F-43m CuI(110) on Pbam Ca2SnO4(010); r²SCAN+rVV10; interfacial work of separation: 1.10 J/m2; shortest interfacial contact distance: 1.88 Å; interface dipole: 1.78 eV
R-3 MgPdF6(0001) on P63/mmc MoTe2(0001); r²SCAN+rVV10 with HSE06 band edges; ΔE_v (MgPdF₆ relative to MoTe₂): -3.49 eV; ΔE_c (MgPdF₆ relative to MoTe₂): -0.464 eV